Crystal & Space group & Case & Method & Remark & Result & lab value \\
\hline
ordered CdSe0.75Te0.25 & Cm & [010]–[100] shear strain: +2.25% & HSE06@PBE & - & calculated smallest direct gap 1.039 eV & - \\
Sc2Se2Te & I-4m2 & on the lattice of Y2Se2Te & MS2 & - & calculated smallest direct gap 0.779 eV & - \\
GeN2OSi & Cm & uniaxial [010] strain of -3% & HSE06@PBE & - & calculated smallest direct gap 4.952 eV & - \\
Al2GaP3 & P3m1 & - & DFT-LDA & - & calculated smallest direct gap 2.031 eV & - \\
TiS2 (titanium disulfide) & P-3m1 & constrained to the SnS2 lattice & HSE & doubtful: the step to a band edge, which was taken from another method's bands, may not hold here & calculated smallest direct gap 1.048 eV & - \\
F2FeO2Sb & C2/c & - & HSE03 & - & calculated smallest direct gap 2.056 eV; largest spin moment on one atom 4.275 μB & - \\
AlBGaN3 & P3m1 & - & GW (G0W0@PBE) & - & calculated smallest direct gap 4.760 eV & - \\
ordered Mg0.125Zn0.875S & P3m1 & +3% (0001) biaxial strain, out-of-plane dimension fixed & HSE06@PBE & - & calculated smallest direct gap 2.991 eV & - \\
Ge3Se3SnTe & Pm & [100]–[010] shear strain: +1.8% & SCAN & - & calculated smallest direct gap 0.539 eV & - \\
Hg6SSe2Te3 & P3m1 & - & PBE0 & doubtful: the k-mesh, or the interpolation on it, may be too coarse & calculated smallest direct gap 0.543 eV & - \\
O6PbSiTi2 & P4mm & - & HSE & - & calculated smallest direct gap 1.913 eV & - \\
ordered Cd0.5Hg0.5S & P3m1 & - & r²SCAN & - & calculated smallest direct gap 0.557 eV & - \\
GeHfO8Si2 & I-4m2 & - & GGA-PBEsol & - & calculated smallest direct gap 1.612 eV & - \\
Cs4CaPb3Br12 & Im-3m & - & HSE06@PBE & - & calculated smallest direct gap 3.030 eV & - \\
anatase HfO2 & I41/amd & - & PBE0@PBE & - & calculated smallest direct gap 7.186 eV & HfO2 (phase not stated): smallest direct gap 5.9 eV \\
MoSe2Te2W & P3m1 & +3% (0001) biaxial strain, out-of-plane dimension fixed & rev-vdW-DF2 & - & calculated smallest direct gap 0.887 eV & - \\